Simulation summary

PBEsol on HSE06 geometries predicts that the C_B–Mg_B complex in c-BN (net charge +1, electron spin 1/2, roughly Cs local symmetry) has a total spin population on the B atoms of 0.04 electrons, a total spin population on the C atoms of 0.00 electrons, a total spin population on the Mg atoms of 0.02 electrons and a total spin population on the N atoms of 0.94 electrons.